DFT results

At the PBEsol level, monoclinic In2Si2O7 [No. 12] shows a mean distance from the In site to its 6 nearest neighbours of 2.173 Å.